When unstrained SiO2 (quartz, P3121) is measured, the band gap is 9.0 eV (approximate). When α-quartz SiO2 (ε_[11-20] = +1%, uniaxial) is calculated with PBEsol, the calculated bandgap is 5.67 eV.
When TiTaNb5N7 [I4mm] is calculated with r2SCAN+rVV10, the cell volume per atom is 10.7 Å³ per atom.
We ran SevenNet-0 (machine-learned potential) on Fe2Co3Pd3 [R-3m] and found that its E_f is 0.02 eV/atom.
As measured, unstrained LiBiO3 (Pccn) has an optical gap of 1.7 eV (diffuse reflectance). When LiBiO3 [R-3c] (ε_biax = -1% in the (0001) plane) is calculated with HSE06@PBE, the calculated bandgap is 1.75 eV.